Simulation summary

- Pb4Sn3Se2Te5 (space group Cm), Na substituting for Pb (site 4 of 4), 1 in 12: PET-OMAD-S (machine-learned potential) energy of substitution -0.85 eV
- hexagonal WSi2 (space group P6222), Sb substituting for Si, 1 in 18: PET-MAD-S 1.6 (machine-learned potential) energy of substitution 3.26 eV
- ZB InAs, Au on the In site (Au_In), 1 in 16: vdW-DF3-opt2 (remark: doubtful) energy of substitution 1.27 eV
- ordered Ga0.625Al0.375P0.375As0.625 (space group P3m1), Si on the Ga site (Si_Ga) (site 1 of 5), 1 in 15: MACE-MPA-0 (machine-learned potential) energy of substitution 0.83 eV